Computed values

Ti3RhCo4Ir4 in P2/m by PET-OMat-S (machine-learned potential) => volume 13.2 Å³/atom
Rb$_{2}$SrCdBi$_{2}$ in No. 115 by HSE06 => computed min. direct gap 0.572 eV, hole effective mass m$_{h}$* harmonically averaged over directions 0.611 m_0
Ta$_{2}$S$_{5}$ in No. 15 by MACE-MPA-0 (machine-learned potential) (remark: without LO-TO splitting) => highest-frequency Γ mode without LO–TO splitting 431 cm^-1
Ba$_{2}$VO$_{3}$ in No. 12 by PBEsol => G$_{VRH}$ 54.33 GPa, E$_{VRH}$ 139.2 GPa, highest phonon frequency at q = 0 for the cell used in the calculation 402.2 cm^-1, highest spin moment of any atom 2.072 Bohr magnetons, VRH Poisson's ratio 0.281, speed of sound (longitudinal, polycrystalline) 5.175 km/s